Computed values

compound; symmetry; system; experiment; functional; remark; result
Al2GaAg2C; P-3; -; -; r2SCAN; -; volume 15.7 Å³ per atom
In4Pd25Mo3; P4mm; -; -; r2SCAN; -; "shear modulus 64 GPa; Young's modulus 171 GPa"
AlFe; P4/mmm; -; AlFe (Pm-3m): density = 5.56 g/cm³; r2SCAN; -; "density 5.46 g/cm³; energy above competing phases 47 meV/atom; cohesive energy 4.33 eV/atom; states at Fermi level 0.50 per eV per atom"
LiGeSi7; P-43m; -; -; HSE06; -; net moment 0.00 μB per atom
TiGe6NbMoF24; P1; -; -; r²SCAN+U+rVV10; the magnetic order is undecided; "largest atomic moment 1.75 μB; magnetisation 0.07 T; lead of parallel spins over the best other order 0.0 meV per magnetic atom"
PbNi; P4/nmm; (001) surface plane; -; r2SCAN; on the second side of (001), next to Pb; "barrier to splitting gaseous H2S in r2SCAN 1.00 eV; barrier to splitting adsorbed H2S in r2SCAN 1.11 eV; transition-state energy for splitting H2S in r2SCAN 1.00 eV; energy of H2S's fragments side by side in r2SCAN 0.39 eV"
Cu13Se2S5; P21; -; -; r2SCAN; -; energy of formation -0.19 eV per atom
Ca5Si2O11C; P21/c; -; -; r2SCAN; -; net moment 0.00 μB per atom
PdW5Nb6; P4/mmm; -; -; r2SCAN; -; "density 13.03 g/cm³; energy above competing phases 66 meV/atom; cohesive energy 6.92 eV/atom; states at Fermi level 0.54 per eV per atom"
CsTi6Ru8Os8Al8As2; P4/mmm; -; -; r2SCAN; -; net moment 0.00 μB per atom
W3Y2O12; C2/c; -; -; r²SCAN+U; -; net moment 0.00 μB per atom
Na2VSi2O7; C2/c; -; -; r²SCAN+U; -; "density 3.33 g/cm³; energy above competing phases 40 meV/atom"
W4In3Se11; P3; -; -; HSE06; -; calculated band gap 0.69 eV
CaSr2BN3; P4/mmm; -; -; r2SCAN; -; net moment 0.00 μB per atom
V7Ti16PdO40; P-1; -; -; r²SCAN+U; the magnetic order is undecided; net moment 0.00 μB per atom
Ga18YGdB4N24; P1; (11-2) surface plane; -; r2SCAN; -; surface energy 1.33 J/m²